Simulation summary

We ran optB88-vdW on an Al-for-Si substitution (Al_Si) in CaF2-type CoSi₂ (1 out of 16) (remark: doubtful: it includes the strain energy of another functional's geometry) and found that its energy of substitution is -0.2 eV.
We ran GFN1-xTB (tight binding) on a neutral Nb vacancy in NbWSe2S2 [P3m1] (24-atom cell) and found that its DOS near E_F (about ±0.4 eV) is 0.448 states/eV per atom.
When a neutral Ga-site vacancy (V_Ga) (3-fold site) in Ga₂CS [P3m1] (biaxial ε_∥ = +2%, (0001) plane in the ordered lattice's basis, cell size 36 atoms, μ_i at pure-element values) is calculated with DFT (PBE) (remark: doubtful), the formation energy E_f is 4.4 eV.
We ran MACE-MPA-0 (machine-learned potential) on MgHgSi₂S₆ [R3] and found that its formation energy is -0.5 eV per atom.